According to HSE, an O vacancy near the interface of HfO2/SiO2 on Si(001) (model 2) (0.3 Å inside the amorphous HfO2 layer from interface 3 (second SiO2/HfO2 boundary), 3 Hf neighbours bonded) (remark: one site in one model; shallow levels aren't counted; the defect moves or rebonds away from this site; a lower structure may be missing) has an equilibrium charge state for any Fermi level position in the Si gap of 2 e.
At the TASK level, a Si dangling bond (backed by two N and one O) with the Si replaced by Sb, near the Si4O5N2/Si(001) interface (distance from interface 1 into the amorphous Si4O5N2: 4.1 Å) (remark: one site in one model; shallow levels aren't counted) shows an equilibrium charge state for any Fermi level position in the Si gap of 0.00 e.
According to r²SCAN, V_N near the Si3N4/Si(111) interface (at a depth of 4.5 Å in amorphous Si3N4 from interface 1, 3-fold coordinated by Si) (remark: one site in one model; shallow levels aren't counted) has an equilibrium charge state for any Fermi level position in the Si gap of -1 e.
At the HSE level, an O vacancy with added H and OH near the interface of SiO2 on Si(001) (model 3) (distance from interface 1 into the amorphous SiO2: 1.8 Å) (remark: one site in one model; shallow levels aren't counted; a lower structure may be missing; its depth differs with its charge) shows an equilibrium charge state for any Fermi level position in the Si gap of 0.00 e.